At the transition-state theory with Eckart tunneling on PBE0-D3(BJ)//ωB97X-D3(BJ) level, the oxidative addition of CH4 to Ir(acac)(CO)2 to form IrH(acac)(CH3)(CO)2 in the gas phase (acac: acetylacetonate) (remark: the same calculation in ωB97M-V missed its lab check on rates; may be far slower at low pressure) shows a log10 rate constant (cm3 molecule-1 s-1, 100 °C, high-P limit) of -35.2, a log10 rate constant (cm3 molecule-1 s-1, 200 °C, high-P limit) of -30.4, a log10 rate constant (cm3 molecule-1 s-1, 300 °C, high-P limit) of -27.2 and a log10 rate constant (cm3 molecule-1 s-1, 400 °C, high-P limit) of -24.9.
At the transition-state theory with Eckart tunneling on PBE0-D3(BJ)//ωB97X-D3(BJ) level, the gas-phase protolysis BBr3 + HI → BBr2I + HBr (remark: the same calculation in ωB97M-V missed its lab check on rates) shows a log10 rate constant (cm3 molecule-1 s-1, 100 °C, high-P limit) of -23.0, a log10 rate constant (cm3 molecule-1 s-1, 200 °C, high-P limit) of -20.9, a log10 rate constant (cm3 molecule-1 s-1, 300 °C, high-P limit) of -19.5 and a log10 rate constant (cm3 molecule-1 s-1, 400 °C, high-P limit) of -18.4.
According to transition-state theory with Eckart tunneling on r2SCAN-D4//ωB97X-D3(BJ), the oxidative addition Co(CH2CHCH2)(CO)2(g) + Si2H6(g) → Co(CH2CHCH2)(SiH3)2(CO)2(g) (remark: the same calculation in ωB97M-V missed its lab check on rates; may be far slower at low pressure) has a log10 rate constant (cm3 molecule-1 s-1, 100 °C, high-P limit) of -18.6, a log10 rate constant (cm3 molecule-1 s-1, 200 °C, high-P limit) of -17.8, a log10 rate constant (cm3 molecule-1 s-1, 300 °C, high-P limit) of -17.2 and a log10 rate constant (cm3 molecule-1 s-1, 400 °C, high-P limit) of -16.8.
According to transition-state theory with Eckart tunneling on ωB97M-V//ωB97X-D3(BJ), the bimolecular gas-phase abstraction step OH + Ga(CH3)3 → H2O + Ga(CH2)(CH3)2 (remark: in ωB97M-V at 300 °C it's limited by collisions, so only an upper bound; overstated, as the saddle lies below the reactants) has a log10 rate constant (cm3 molecule-1 s-1, 100 °C, high-P limit) of -9.2, a log10 rate constant (cm3 molecule-1 s-1, 200 °C, high-P limit) of -9.2, a log10 rate constant (cm3 molecule-1 s-1, 300 °C, high-P limit) of -9.3 and a log10 rate constant (cm3 molecule-1 s-1, 400 °C, high-P limit) of -9.4.
According to transition-state theory with Eckart tunneling on PW6B95-D3(BJ)//ωB97X-D3(BJ), WCl6 + SiH2I2 → WCl5I + SiH2ClI (gas-phase ligand exchange) (remark: not checked against measurements) has a log10 rate constant (cm3 molecule-1 s-1, 100 °C, high-P limit) of -33.1, a log10 rate constant (cm3 molecule-1 s-1, 200 °C, high-P limit) of -29.3, a log10 rate constant (cm3 molecule-1 s-1, 300 °C, high-P limit) of -26.8 and a log10 rate constant (cm3 molecule-1 s-1, 400 °C, high-P limit) of -25.0.
At the transition-state theory with Eckart tunneling on r2SCAN-D4//ωB97X-D3(BJ) level, the protolytic elimination of CH3CHCH2 from Rh(CH2CHCH2)3 + H2O2 to form Rh(CH2CHCH2)2(OOH) in the gas phase (remark: the same calculation in ωB97M-V missed its lab check on rates) shows a log10 rate constant (cm3 molecule-1 s-1, 100 °C, high-P limit) of -17.3, a log10 rate constant (cm3 molecule-1 s-1, 200 °C, high-P limit) of -16.8, a log10 rate constant (cm3 molecule-1 s-1, 300 °C, high-P limit) of -16.4 and a log10 rate constant (cm3 molecule-1 s-1, 400 °C, high-P limit) of -16.1.
According to transition-state theory with Eckart tunneling on PBE0-D3(BJ)//ωB97X-D3(BJ), the homogeneous gas reaction WO2Cl2 + N2H4 → WO(NH2NH)(OH)Cl2 (addition route) (remark: not checked against measurements; may be far slower at low pressure) has a log10 rate constant (cm3 molecule-1 s-1, 100 °C, high-P limit) of -19.0, a log10 rate constant (cm3 molecule-1 s-1, 200 °C, high-P limit) of -18.3, a log10 rate constant (cm3 molecule-1 s-1, 300 °C, high-P limit) of -17.7 and a log10 rate constant (cm3 molecule-1 s-1, 400 °C, high-P limit) of -17.3.
At the transition-state theory with Eckart tunneling on PBE0-D3(BJ)//ωB97X-D3(BJ) level, the gas-phase abstraction Ir(EtCp)(cod) + H → Ir(cyclo[C(CH2CH2)CHCHCHCH])(cod) + H2 (cod: 1,5-cyclooctadiene) (remark: not checked against measurements) shows a log10 rate constant (cm3 molecule-1 s-1, 100 °C, high-P limit) of -14.4, a log10 rate constant (cm3 molecule-1 s-1, 200 °C, high-P limit) of -13.7, a log10 rate constant (cm3 molecule-1 s-1, 300 °C, high-P limit) of -13.2 and a log10 rate constant (cm3 molecule-1 s-1, 400 °C, high-P limit) of -12.8.
At the transition-state theory with Eckart tunneling on PBE0-D3(BJ)//ωB97X-D3(BJ) level, the gas-phase reaction MoOCl4 + C6H5OH → Mo(OC6H5)(OH)Cl4 (second reactant: a molecular model of a phenolic hydroxyl; surface modeled: an oxidised carbon mask, or a resist) (remark: not checked against measurements) shows a log10 rate constant (cm3 molecule-1 s-1, 100 °C, high-P limit) of -28.0, a log10 rate constant (cm3 molecule-1 s-1, 200 °C, high-P limit) of -25.5, a log10 rate constant (cm3 molecule-1 s-1, 300 °C, high-P limit) of -23.8 and a log10 rate constant (cm3 molecule-1 s-1, 400 °C, high-P limit) of -22.6.
According to transition-state theory with Eckart tunneling on PBE0-D3(BJ)//ωB97X-D3(BJ), the gas-phase reaction CH3CH2OH + Si(OH)3(Si(OH)3) → SiH(OH)3 + Si(OH)3(OCH2CH3) (second reactant: a molecular model of an oxygen vacancy, which is an Si-Si bond; surface modeled: silica) (remark: not checked against measurements) has a log10 rate constant (cm3 molecule-1 s-1, 100 °C, high-P limit) of -29.6, a log10 rate constant (cm3 molecule-1 s-1, 200 °C, high-P limit) of -26.7, a log10 rate constant (cm3 molecule-1 s-1, 300 °C, high-P limit) of -24.8 and a log10 rate constant (cm3 molecule-1 s-1, 400 °C, high-P limit) of -23.5.
According to transition-state theory with Eckart tunneling on PBE0-D3(BJ)//ωB97X-D3(BJ), the gas-phase silylation ZnCl2 + SiH4 → Zn(SiH3)Cl + HCl (remark: not checked against measurements) has a log10 rate constant (cm3 molecule-1 s-1, 100 °C, high-P limit) of -30.0, a log10 rate constant (cm3 molecule-1 s-1, 200 °C, high-P limit) of -26.1, a log10 rate constant (cm3 molecule-1 s-1, 300 °C, high-P limit) of -23.5 and a log10 rate constant (cm3 molecule-1 s-1, 400 °C, high-P limit) of -21.6.
According to transition-state theory with Eckart tunneling on ωB97M-V//ωB97X-D3(BJ), the gas-phase insertion pathway from SiBr4 + SiH2 to SiH2BrSiBr3 (remark: this method missed its lab check on rates; overstated, as the saddle lies below the reactants; may be far slower at low pressure) has a log10 rate constant (cm3 molecule-1 s-1, 100 °C, high-P limit) of -12.2, a log10 rate constant (cm3 molecule-1 s-1, 200 °C, high-P limit) of -12.5, a log10 rate constant (cm3 molecule-1 s-1, 300 °C, high-P limit) of -12.6 and a log10 rate constant (cm3 molecule-1 s-1, 400 °C, high-P limit) of -12.7.
At the transition-state theory with Eckart tunneling on PW6B95-D3(BJ)//ωB97X-D3(BJ) level, the gas-phase protolysis Ir(acac)(CO)2 + N2H4 → Ir(NH2NH)(CO)2 + Hacac (Hacac: acetylacetone (enol), acac: acetylacetonate) (remark: the same calculation in ωB97M-V missed its lab check on rates) shows a log10 rate constant (cm3 molecule-1 s-1, 100 °C, high-P limit) of -27.1, a log10 rate constant (cm3 molecule-1 s-1, 200 °C, high-P limit) of -24.4, a log10 rate constant (cm3 molecule-1 s-1, 300 °C, high-P limit) of -22.6 and a log10 rate constant (cm3 molecule-1 s-1, 400 °C, high-P limit) of -21.3.
At the transition-state theory with Eckart tunneling on r2SCAN-D4//ωB97X-D3(BJ) level, the gas-phase silylation WF6 + Si2Cl6 → W(SiCl3)F5 + SiCl3F (remark: not checked against measurements) shows a log10 rate constant (cm3 molecule-1 s-1, 100 °C, high-P limit) of -49.4, a log10 rate constant (cm3 molecule-1 s-1, 200 °C, high-P limit) of -42.2, a log10 rate constant (cm3 molecule-1 s-1, 300 °C, high-P limit) of -37.5 and a log10 rate constant (cm3 molecule-1 s-1, 400 °C, high-P limit) of -34.1.
At the transition-state theory with Eckart tunneling on ωB97M-V//ωB97X-D3(BJ) level, the gas-phase addition MoO2I2 + HI → MoO(OH)I3 (remark: not checked against measurements; part of the path wasn't followed, so the barrier may be higher; may be far slower at low pressure) shows a log10 rate constant (cm3 molecule-1 s-1, 100 °C, high-P limit) of -22.7, a log10 rate constant (cm3 molecule-1 s-1, 200 °C, high-P limit) of -20.9, a log10 rate constant (cm3 molecule-1 s-1, 300 °C, high-P limit) of -19.7 and a log10 rate constant (cm3 molecule-1 s-1, 400 °C, high-P limit) of -18.8.
At the transition-state theory with Eckart tunneling on ωB97M-V//ωB97X-D3(BJ) level, the protolytic elimination of CH4 from Zn(CH3)2 + N2H4 to form Zn(NH2NH)(CH3) in the gas phase (remark: this method missed its lab check on rates) shows a log10 rate constant (cm3 molecule-1 s-1, 100 °C, high-P limit) of -27.4, a log10 rate constant (cm3 molecule-1 s-1, 200 °C, high-P limit) of -24.6, a log10 rate constant (cm3 molecule-1 s-1, 300 °C, high-P limit) of -22.6 and a log10 rate constant (cm3 molecule-1 s-1, 400 °C, high-P limit) of -21.2.